Calculated properties

crystal & space group & method & compression modulus [GPa] \\
\hline
YTaNb₃N₅ & R-3m & r²SCAN & 300 \\
LiAlGeO₄ & Imma & r²SCAN & 164 \\
RbMn₃CrO₈ & R-3m & r2SCAN+rVV10 & 61 \\
Y₂RuRh & Fm-3m & r²SCAN & 119 \\
GdCo₂Ni₄Si₄ & Amm2 & r²SCAN & 190 \\
Nd₂Co₂SiC & Immm & GGA-PBE & 113 \\
RuIrCu2Zn4 & P4/mmm & r²SCAN & 175 \\
USiO₅ & P4/n & r²SCAN & 53 \\